formula  symmetry  case  method  remark  isotropic ²⁷Al hyperfine coupling a [MHz]  axial ²⁷Al hyperfine coupling b (A∥ = a + 2b) [MHz]
wurtzite aluminium nitride  -  Y–Sc complex (Y_Al–Sc_Al), charge -1, spin 1/2, about C1 symmetry, nucleus: Al with 4 N at 1.85 to 1.90 Å, 3.16 Å from the atom with the most spin  HSE06  the isotropic part lacks core polarization  24.8  0.93
α-Al2O3  R-3c  Y on Al's site next to a vacancy of Al, charge 0, spin 1/2, about C1 symmetry, nucleus: Al with 6 O at 1.83 to 1.98 Å, 1.98 Å from the atom with the most spin  PBEsol on HSE06 geometries  a lower, rearranged state exists; the isotropic part lacks core polarization  -12.4  0.48